MACE-MPA-0 (machine-learned potential) predicts that NaCl-type LaP(110) (12.7 Å thick film) has a γ_surf of 1.18 J/m².

LDA gives α-Ta2C(10-10) (8.0 Å thick film) (remark: doubtful: it includes the strain energy of another functional's geometry) a γ_surf of 4.22 J/m².

GGA-PBE gives the (001) surface of B20 CoGe (P213) (7.0 Å film) a γ_surf of 1.28 J/m².

GGA-PBE predicts that Ni2AsI(11-20) (P-6m2) (3.7 Å thick film) has a γ_surf of 0.11 J/m².

LDA predicts that Pb4AuRh(100) (I422) (7.1 Å thick film) has a γ_surf of 0.72 J/m².

GGA-PBEsol predicts that rock salt CdSe(001) (17.2 Å thick film) (remark: doubtful: it includes the strain energy of another functional's geometry) has a γ_surf of 0.35 J/m².

PET-OMAD-S (machine-learned potential) predicts that GaIn2As2Sb(11-20) (P3m1) (4.3 Å thick film) has a γ_surf of 0.39 J/m².

MACE-MPA-0 (machine-learned potential) gives SnCuNi2(100) (Ama2) (8.5 Å thick film) a γ_surf of 1.19 J/m².

GGA-PBEsol predicts that ordered PbS0.5Se0.5(11-20) (R-3m) (8.5 Å thick film) has a γ_surf of 0.36 J/m².

PET-MAD-S 1.6 (machine-learned potential) gives InSc2Y2N5(110) (I4/mmm) (7.1 Å thick film) a γ_surf of 1.10 J/m².

r²SCAN gives EuGe2-type SrGe2(11-20) (8.2 Å thick film) a γ_surf of 0.67 J/m².

rev-vdW-DF2 gives ordered InAs0.5Sb0.5(100) (Pmn21) (6.8 Å thick film) (remark: doubtful: it includes the strain energy of another functional's geometry) a γ_surf of 0.53 J/m².

LDA predicts that the (110) surface of rock-salt HfC (Fm-3m) (6.5 Å film) has a γ_surf of 3.99 J/m². Measurements on HfC (phase not stated) find a mean surface energy of 1.825 J/m² (1773 K, multiphase equilibrium).

SevenNet-l3i5 (machine-learned potential) predicts that Pt3Se2Te4(010) (Cm) (7.9 Å thick film) has a γ_surf of 0.57 J/m².

SevenNet-l3i5 (machine-learned potential) gives baddeleyite-type NbNO(001) (5.1 Å thick film) a γ_surf of 0.96 J/m².

GGA-PBEsol gives CuZrSiP(100) (P4/nmm) (5.3 Å thick film) a γ_surf of 2.11 J/m².

PET-OMAD-S+D3(BJ) (machine-learned potential) predicts that InGaO3(11-20) (R3c) (5.3 Å thick film) has a γ_surf of 1.55 J/m².

rigid-ion Morse (force field) gives zinc blende MgO(110) (4.9 Å thick film) a γ_surf of 1.28 J/m². As measured, MgO (Fm-3m) has a mean surface energy of 1 J/m² (298 K).

GGA-PBEsol gives Ga4Na(100) (I4/mmm) (6.3 Å thick film) a γ_surf of 0.72 J/m².

GGA-PBEsol predicts that LuLaNa2S4(010) (C2/m) (6.1 Å thick film) (remark: doubtful: it includes the strain energy of another functional's geometry) has a γ_surf of 0.90 J/m².

PET-OMAD-S (machine-learned potential) predicts that Pb3SSeTe(11-20) (P3m1) (8.7 Å thick film) has a γ_surf of 0.32 J/m².

MACE-MPA-0 (machine-learned potential) predicts that the (10-10) surface of LiIO3 (P63) (4.7 Å film) has a γ_surf of 0.11 J/m².

GGA-PBEsol predicts that Ni2AsBi(11-20) (P-6m2) (5.7 Å thick film) has a γ_surf of 1.03 J/m².

vdW-DF gives Cu2MoTi(010) (Pmn21) (9.6 Å thick film) a γ_surf of 1.27 J/m².

r²SCAN predicts that the (10-10) surface of Au2CuSn3 (P-3m1) (11.1 Å film) (remark: doubtful: it includes the strain energy of another functional's geometry) has a γ_surf of 0.72 J/m².

MACE-MPA-0 (machine-learned potential) predicts that Cu3AgO2(0001) (R-3m) (12.3 Å thick film) has a γ_surf of 0.29 J/m².

r²SCAN predicts that the (010) surface of Ge2BiSbTe5 (Cm) (9.1 Å film) has a γ_surf of 0.20 J/m².

GGA-PBE predicts that PdIrGe(100) (P4/nmm) (3.9 Å thick film) has a γ_surf of 1.40 J/m².

GGA-PBEsol predicts that RhPt2(0001) (P-3m1) (13.6 Å thick film) (remark: doubtful: it includes the strain energy of another functional's geometry) has a γ_surf of 1.78 J/m².

GGA-PBEsol gives ordered GaP0.25As0.75(11-20) (R3m) (8.0 Å thick film) (remark: doubtful: it includes the strain energy of another functional's geometry) a γ_surf of 0.73 J/m².

GGA-PBE predicts that TiGe(0001) (P63/mmc) (10.1 Å thick film) has a γ_surf of 1.20 J/m².

GGA-PBE predicts that chalcopyrite GaCuSe2(110) (10.0 Å thick film) has a γ_surf of 0.33 J/m².